Computed values

Crystal & Space group & System & Method & Remark & Result \\
\hline
gas-phase dissociative ionization e⁻ + AsH2Ph → AsHPh⁺ + H + 2 e⁻ & - & - & CCSD(T)//ωB97X-D3(BJ) & not checked against measurements & minimum energy thermochemically required for the reaction at 0 K 10.58 eV \\
2×1 reconstruction of the Si0.5Ge0.5 (100) surface terminated with one hydrogen per dimerized atom & - & reaction aniline → NHPh* + H* (by N-H scission, opening one of the surface's Si-Ge bonds), 1.22 nm² cell, gas at 10 Pa & transition-state theory on rev-vdW-DF2//r2SCAN+rVV10 & this method missed its lab check on sticking probabilities; one random arrangement of the alloy; the product can fall back, so it assumes a further step that takes 1 s & log10 of net reaction events per site per second at 150 °C, disregarding competing reactions -8.3; log10 of net reaction events per site per second at 250 °C, disregarding competing reactions -9.3; log10 of net reaction events per site per second at 350 °C, disregarding competing reactions -9.9; log10 of net reaction events per site per second at 450 °C, disregarding competing reactions -10.3 \\
ruthenium cluster (n = 6) on a bare WC(0001) substrate with an tungsten-terminated surface & - & lowest form found, unreacted with the surface & RPBE & the same calculation in r2SCAN+rVV10 missed its lab check & island binding energy per atom with respect to well-separated adatoms (> 0 if bound) 0.34 eV; binding energy of one atom to the rest of the adsorbed cluster, relative to an isolated adatom (positive if bound) 0.87 eV; formation energy per atom relative to the bulk metal 0.10 eV; cohesive energy per atom of the adsorbed cluster, including its bonding to the surface, vs. free atoms (positive = bound) 5.88 eV; binding energy relative to separate adsorbed clusters of 3 and 3 atoms (positive if bound) 1.19 eV \\
B-doped wurtzite Al0.67Sc0.33N with B on 16.7% of cation sites & - & (0001) film at -3% biaxial strain, one quasi-random Al24Sc16B8N48 cell & r²SCAN & not checked against measurements & piezoelectrically stiffened longitudinal sound velocity along the c axis 8.82 km/s \\
amorphous In-Ga-Zn oxide (In:Ga:Zn = 2:3:1) & - & In atom (with a share of the trapped electrons; neighbours O at 2.12, 2.14, 2.17 and 2.22 Å; nearest metal Ga at 2.75 Å; 3.86 Å from the defect) at interstitial H (charge -1; as a hydroxyl; nearest metals Ga at 2.5 Å, Ga at 2.7 Å, In at 2.8 Å, In at 3.0 Å and Ga at 3.2 Å) & r²SCAN & a learned potential made the glass; it may ionize in a larger cell; metals trap two of the electrons, and in HSE06 such forms are almost never as stable as charge +1 & sphere-projected s population difference for the same atom (defective minus defect-free) 0.09 \\
Mo(CO)6 on Ge(100)-(2×1) with each dimer atom capped by a single H & - & coverage 0.78 per nm², intact & RPBE-D3//r2SCAN+rVV10 & not checked against measurements & adsorption energy (negative if bound) -0.43 eV \\
bare AlN(10-10) surface & - & surface Al atom (bonded to 3 N, and to Cl of the adsorbate; 0.1 Å below the adsorbate-free surface's top heavy atom) beside intact adsorbed SiMe3Cl, coverage 1.08 per nm² & HSE06 ΔSCF on r2SCAN+rVV10 geometries & its lab check passed, but had no case like this; its calibration, in a metal, may not carry over; at best metastable, as a reacted form is lower & BE(Al 2p3/2) relative to E_vac of the surface prior to adsorption (single-line experimental calibration) 78.15 eV \\
the reaction HCN* → CN* + H* on Cu(111) & - & - & rev-vdW-DF2 & not checked against measurements & surface reaction energy ΔE, each adsorbate in its own cell -0.33 eV \\
CsCl-type ZnRh & - & (110) top surface, current along [001], single crystal with fully diffuse surfaces & r2SCAN + a Boltzmann size-effect model & not checked against measurements; its bulk resistivity comes from a calculation that missed its lab check & electrical resistivity as a 5 nm thin film at 295 K 11.2 uOhm cm; electrical resistivity as a 10 nm thin film at 295 K 8.15 uOhm cm; electrical resistivity as a 20 nm thin film at 295 K 6.39 uOhm cm \\
O in place of one Ru atom in the top plane of the stepped Ru(10-15) surface & - & O relaxes off the site & rev-vdW-DF2 & this method missed its lab check on pure metals & formation energy of substitutional O on the Ru site relative to H2O(g) − H2(g) and Ru(s) 0.14 eV; impurity segregation energy, E(this site) − E(same site type 3.9 Å deep) -3.47 eV \\
transition state of hydrogen in-diffusion at the (110) surface of molybdenum & - & the most weakly bound atom of an adsorbed layer of 10.7 H atoms/nm² (6 per cell), with the others left on the surface, between its most stable site on the surface and that up to 2.15 Å deep & rev-vdW-DF2 & the saddle leads to a state with another adatom moved & maximum host-atom displacement induced by all H atoms in the cell 0.18 Å \\
gaseous GaEt & - & - & PBE0-D3(BJ) & - & Ga-C bond distance, center to ligand 2.038 Å; intrinsic atomic orbital (IAO) charge of the central Ga atom 0.36 e; Q_Bader of the central Ga 0.51 e \\
the gas-phase dissociative electron attachment e⁻ + SiF3(NHtBu) → SiF2(NHtBu) + F⁻ & - & - & ωB97M-V//ωB97X-D3(BJ) & not checked against measurements & minimum energy thermochemically required for the reaction at 0 K 3.73 eV \\
Ti2AlC MAX phase & P63/mmc & averaged over orientations, single crystal with fully diffuse surfaces & r2SCAN + a Boltzmann size-effect model & not checked against measurements; its bulk resistivity comes from a calculation that missed its lab check & ρ(295 K) of a square wire, w = h = 5 nm 71.5 uOhm cm; ρ(295 K) of a square wire, w = h = 10 nm 43.4 uOhm cm; ρ(295 K) of a square wire, w = h = 20 nm 29.2 uOhm cm; ρ(295 K) of a square wire, w = h = 50 nm 20.9 uOhm cm \\
Co-doped, O-deficient tetragonal ZrO2 (P42/nmc) with Co on 6.25% of cation sites and compensating vacancies on 3.12% of O sites & - & stress-free, one quasi-random Zr30Co2O62 cell & r2SCAN+rVV10 & - & mass density 5.991 g/cm³; effective polar phonon wavenumber 226 cm-1 \\
3C-SiC & F-43m & interstitial W, in the lowest form on its migration path & r²SCAN & not checked against measurements & lowest eigenvalue of the elastic dipole tensor in charge state +1, with the Fermi level at the VBM (positive for lattice expansion) 21.1 eV; intermediate principal component of the defect elastic dipole in charge state +1, Fermi energy at the valence-band maximum, positive for a defect that expands the host 36.5 eV; largest principal elastic dipole component, q = +1, Fermi level referenced to and set at the VBM (positive sign for lattice dilation) 36.7 eV \\